Calculated properties

When a (001) slab of Au5Zn2 [C2/c, No. 15] (7.3 Å slab) is calculated with HSE12 (remark: doubtful: it includes the strain energy of another functional's geometry), the surface energy per unit area is 0.9 J m⁻².
When a (010) slab of LiCdInSe3 [Cm, No. 8] (10.5 Å slab) is calculated with vdW-DF-C09 (remark: doubtful: it includes the strain energy of another functional's geometry), the surface energy per unit area is 0.5 J m⁻².
We ran LDA on MnZnSnSe4 [Imma, No. 74] and found that its density of states within about 0.4 eV of the Fermi energy is 0.329 states/eV per atom, its electron spin polarization in an energy window around EF is 35.78 % and its highest spin magnetic moment among all atomic sites is 4.423 μB.
We ran HSE06 on substitutional hydrogen on the oxygen site (site 1 of 4) in SrAl4O7 [C2/c, No. 15] (1/28 substitution) and found that its theoretical widest band gap in the vicinity of the Fermi level is 5.832 eV and its theoretical HOMO-LUMO energy gap ΔEHL is 0.000 eV. When SrAl4O7 (C2/c) is measured, the optical gap is 5.11 eV (powder, doped with 15% Dy3+, combustion synthesis, UV absorption).
We ran PET-OMat-S (machine-learned potential) on substitutional chlorine on the sulfur site in CuIn3P2S2 [P-4m2, No. 115] (1/8 substitution) and found that its substitution energy is -0.1 eV.
We ran TPSS on BaSrSnO4 [Cmcm, No. 63] (remark: doubtful: it includes the strain energy of another functional's geometry) and found that its mixing energy relative to Ba2SnO4 and Sr2SnO4 in the I4/mmm structure is 11.27 meV per atom.
When a neutral tellurium vacancy (site 2 of 6) in Ge3BiGaTe6 [Cm, No. 8] (33-atom simulation cell) is calculated with r²SCAN+rVV10, the density of states within about 0.4 eV of the Fermi energy is 0.296 states/eV per atom.
We ran BLYP on Y6NiIn2 [P-62m] and found that its density of states within about 0.4 eV of the Fermi energy is 1.352 states/eV per atom.
We ran HSE06 on a neutral S vacancy in AlPSSe3 [P1] (36-atom cell, from the pure elements) and found that its defect formation energy is 1.8 eV.
We ran HSE06 on TiPtGa [P6_3/mmc, No. 194] and found that its theoretical bandgap energy is 0.0 eV.
When a neutral rubidium self-interstitial in Rb4CuSi2O7 [P-1, No. 2] (28-atom simulation cell) is calculated with PBEsol, the total spin moment per cell is 1 μB and the highest spin magnetic moment among all atomic sites is 0.544 μB.
When a (11-20) slab of RbCoBiCl6 [P312, No. 149] (13.4 Å slab) is calculated with r²SCAN+rVV10, the E_vac − E_CBM is 4.7 eV.
We ran PBEsol on the (110) surface of MgScNi [P4/mmm] (9.0 Å film) and found that its work function Φ is 3.7 eV.
When the (101) surface of TaNbC2 [I41/amd] (8.0 Å film) is calculated with r2SCAN, the work function Φ is 3.5 eV.
When a (110) slab of LiTlSe2 [I-42d, No. 122] (4.2 Å slab) is calculated with GLLB-SC, the theoretical bandgap energy is 2.7 eV.
We ran PBEsol on GaAl5PAs5 [Pmm2, No. 25] and found that its theoretical widest band gap in the vicinity of the Fermi level is 1.283 eV and its theoretical HOMO-LUMO energy gap ΔEHL is 1.283 eV.
When MgAg3Ga3 [R-3, No. 148] is calculated with r²SCAN+D3(BJ), the E_form is 0.0 eV/atom.
We ran PBEsol on substitutional lanthanum on the niobium site in monoclinic AlNbO4 (1/6 substitution) and found that its theoretical widest band gap in the vicinity of the Fermi level is 3.093 eV and its theoretical HOMO-LUMO energy gap ΔEHL is 3.093 eV.
We ran r2SCAN on substitutional tantalum on the hafnium site in tetragonal SrHfO3 [I4/mcm, No. 140] (25% Ta-doped) and found that its lattice parameter a is 5.735 Å, its c is 8.233 Å and its relative change in volume per atom is -1.016 %.
We ran r²SCAN+SOC on substitutional tellurium on the sulfur site (site 2 of 2) in Y4AgSeS2 [P2/m, No. 10] (1/8 substitution) and found that its density of states within about 0.4 eV of the Fermi energy is 0.508 states/eV per atom.
When an atomically thin sheet of ZnPS3 is calculated with LDA, the E_vac − E_CBM is 3.6 eV.
When the (010) surface of Pd4Ni2Ge2Si [Amm2] (10.9 Å film) is calculated with r2SCAN, the work function Φ is 4.6 eV.
When Cs2VF6 [Fm-3m, No. 225] is calculated with r2SCAN (remark: doubtful: the run may have ended in a false, metastable or unconverged electronic or spin state), the highest spin magnetic moment among all atomic sites is 0.870 μB.
We ran r2SCAN on Ga substituting for Pt in PtPd2Ni9 [P4/mmm] (1 in 4) and found that its substitution energy is -0.6 eV.
We ran rev-vdW-DF2 on a neutral sulfur vacancy (site 2 of 5) in Hf2Zr2S5Te3 [P1, No. 1] (24-atom simulation cell) and found that its density of states within about 0.4 eV of the Fermi energy is 0.429 states/eV per atom.
We ran OFR2 on a neutral Sc vacancy (6-fold site) in MgSc4C2S [P-6m2] (32-atom cell) and found that its density of states within about 0.4 eV of the Fermi energy is 0.372 states/eV per atom.
We ran HSE06 on a (010) slab of Hf5Ga [Cmmm, No. 65] (13.1 Å slab) and found that its theoretical bandgap energy is 0.0 eV.
When a (11-20) slab of Co4Pd [R-3m, No. 166] (7.6 Å slab) is calculated with HSE06 (remark: doubtful: the cells may be in different spin or electronic states, so their differences needn't come from the stated change), the density of states within about 0.2 eV of the Fermi energy is 0.203 states/eV per atom, the electron spin polarization in an energy window around EF is 16.90 % and the highest spin magnetic moment among all atomic sites is 2.275 μB.
When a neutral arsenic vacancy (site 2 of 3) in ordered In0.6Al0.4As [C2/m, No. 12] (30-atom simulation cell) is calculated with r2SCAN, the density of states within about 0.4 eV of the Fermi energy is 0.300 states/eV per atom.
We ran PBEsol on a neutral selenium vacancy (site 1 of 5) in a sheet of NbMo2SSe5 (27-atom simulation cell) and found that its density of states within about 0.4 eV of the Fermi energy is 0.386 states/eV per atom.
When a (110) slab of LaTeO4F [C2/m, No. 12] (11.8 Å slab) is calculated with r2SCAN, the E_vac − E_CBM is 5.2 eV.
When V substituting for Si (site 1 of 3) in SiGe [P63mc] (1 in 18) is calculated with AM05 (remark: doubtful: the moment doesn't fit the electron count, so bands are partly filled on this k-mesh), the total spin moment per cell is 1.494 μB and the highest spin magnetic moment among all atomic sites is 1.601 μB.